First-principles data

F at the (10-11)[1-210] symmetric tilt grain boundary in hcp Ru (substituting for Ru, 1.52 solute atoms per nm²) was studied in LAK + Landauer transport (remark: the same calculation in r2SCAN missed its lab check on pure metals' clean boundaries; may not be converged), where its specific resistance added to the clean boundary's equals 0.244 fΩ m², its specific resistance equals 0.531 fΩ m², its mean electron reflection probability equals 46.4 % and its Landauer conductance per area equals 0.8737 ×10¹⁵ S/m².

Within PBEsol + Landauer transport, bcc Mo asymmetric Σ75 (3 -4 0)/(2 -11 10) GB, 52.2° misorientation, with interstitial C (MLIP stability rank 102/140 (rank 1 most stable), solute coverage 0.67 atoms/nm²) (remark: the same calculation in r2SCAN missed its lab check on pure metals' clean boundaries) is found to have a specific resistance added to the clean boundary's of 0.057 fΩ m², a specific resistance of 0.963 fΩ m², a mean electron reflection probability (incident from the (3 -4 0) grain) of 54.3 %, a mean electron reflection probability (incident from the (2 -11 10) grain) of 53.6 % and a Landauer conductance per area of 0.5600 ×10¹⁵ S/m².

N at the Σ9 (221)[1-10] symmetric tilt grain boundary in fcc Ir (interstitial, 2.25 solute atoms per nm²) was studied in PBEsol + SOC + Landauer transport (remark: the same calculation in r2SCAN missed its lab check on pure metals' clean boundaries; may not be converged), where its specific resistance added to the clean boundary's equals 0.033 fΩ m², its specific resistance equals 0.705 fΩ m², its mean electron reflection probability equals 56.9 % and its Landauer conductance per area equals 0.8069 ×10¹⁵ S/m².

Cl at the Σ11 (332) symmetric tilt boundary about [1-10] in fcc Cu (occupying Cu lattice sites, 0.83 solutes per nm²) was studied in r2SCAN + Landauer transport (remark: this method missed its lab check on pure metals' clean boundaries; may not be converged), where its specific resistance added to the clean boundary's equals 0.091 fΩ m², its specific resistance equals 0.273 fΩ m², its mean electron reflection probability equals 23.5 % and its Landauer conductance per area equals 0.8586 ×10¹⁵ S/m².

Within PBEsol + Landauer transport, Ta substituting for Si at the Σ11 (113)[1-10] symmetric tilt grain boundary in fluorite CoSi2 (segregant areal density 2.13 nm^-2) (remark: the same calculation in r2SCAN missed its lab check on pure metals' clean boundaries; may not be converged) is found to have a specific resistance added to the clean boundary's of 1.24 fΩ m², a specific resistance of 3.11 fΩ m², a mean electron reflection probability of 71.6 % and a Landauer conductance per area of 0.2303 ×10¹⁵ S/m².

Ni occupying Al sites at an asymmetric grain boundary in CsCl-type NiAl (Σ = 27, misorientation 35.4°, boundary planes (1 -4 1) and (-11 -4 5)) (most stable configuration found, antisite areal density 1.92 nm⁻²) was studied in PBEsol + Landauer transport (remark: the same calculation in r2SCAN missed its lab check on pure metals' clean boundaries; includes any change in the boundary's own structure), where its specific resistance added to the clean boundary's equals 0.092 fΩ m².

Cl at the Σ3 (112) symmetric tilt boundary with a [1-10] tilt axis in fcc rhodium (occupying Rh lattice sites, 5.65 solutes per nm²) was studied in LAK + Landauer transport (remark: the same calculation in r2SCAN missed its lab check on pure metals' clean boundaries; may not be converged), where its specific resistance added to the clean boundary's equals 0.28 fΩ m², its specific resistance equals 0.627 fΩ m², its mean electron reflection probability equals 59.4 % and its Landauer conductance per area equals 0.9474 ×10¹⁵ S/m².

Within r2SCAN + Landauer transport, the θ-CuAl2 (112)[1-10] symmetric tilt grain boundary with Co replacing Al (segregant areal density 1.21 nm^-2) (remark: this method missed its lab check on pure metals' clean boundaries; may include another fault beside the boundary; a lower structure may exist; a lower, rearranged form isn't counted; may not be converged) is found to have a specific resistance added to the clean boundary's of 0.11 fΩ m², a specific resistance of 0.698 fΩ m², a mean electron reflection probability of 41.0 % and a Landauer conductance per area of 0.5870 ×10¹⁵ S/m².

interstitial O at the asymmetric 52.2° grain boundary (3 -4 0)/(2 -11 10) (Σ75) in CsCl-type RuAl (site ranked 90 of 127 from the most stable by a learned potential, 0.75 solute atoms per nm²) was studied in PBEsol + Landauer transport (remark: the same calculation in r2SCAN missed its lab check on pure metals' clean boundaries), where its specific resistance added to the clean boundary's equals 0.233 fΩ m², its specific resistance equals 1.51 fΩ m², its mean electron reflection probability (incident from the (3 -4 0) grain) equals 67.3 %, its mean electron reflection probability (incident from the (2 -11 10) grain) equals 67.4 % and its Landauer conductance per area equals 0.4454 ×10¹⁵ S/m².